Computed values

Formula & Space group & Case & Functional & Remark & Result \\
\hline
Fe8Al2Si(100) & C2/m, No. 12 & 15.0 Å thick layer & r2SCAN & doubtful: it includes the strain energy of another functional's geometry & surface energy 1.94 J/m² \\
Tl2ZrBr6 & C2/m, No. 12 & - & HSE06 & - & calculated band gap 3.65 eV \\
CaLa2HfO6 & P21/c & (010) surface, 11.9 Å film & r2SCAN & - & surface energy 1.12 J/m² \\
Ba2Sr3Pd & Immm, No. 71 & - & SevenNet-0 (machine-learned potential) & - & shear modulus (Hill average) 5.45 GPa; Young's modulus (Hill average) 14.06 GPa; Poisson's ratio (Hill average) 0.291; longitudinal speed of sound in a polycrystal 2.307 km/s; transverse speed of sound in a polycrystal 1.253 km/s; elastic Debye temperature 112.0 K \\
La6P5S & C2/m & (010) surface, 18.9 Å film & HSE06 & doubtful: it includes the strain energy of another functional's geometry & surface energy 1.41 J/m² \\
TaW2Mo4 & I4mm, No. 107 & neutral W_{Ta}, 35-atom cell, μi = μi(pure element) & HSE06 & doubtful: it includes the strain energy of another functional's geometry & defect formation energy 0.58 eV \\
MnFeTi3O8 & Cm, No. 8 & - & HSE06 & not the ground state & net moment 0.69 μB per atom \\
TaW3 & P4/mmm, No. 123 & - & rev-vdW-DF2 & - & density of states within about 0.4 eV of the Fermi level 0.405 states/eV per atom \\
BaPt3 & C2/m, No. 12 & - & HSE06 & - & density of states within about 0.4 eV of the Fermi level 0.423 states/eV per atom \\
NaICl2(10-10) & P63/mmc, No. 194 & 15.2 Å thick layer & MS0 & - & ionization potential 6.35 eV \\
XA-type Fe2CoSi(110) & - & 3.9 Å thick layer & PBEsol & - & net moment 1.40 μB per atom \\
tantalum digermanide & P3212, No. 153 & Sb_{Ge}, 1 out of 18 & PBEsol & - & density of states within about 0.4 eV of the Fermi level 0.327 states/eV per atom \\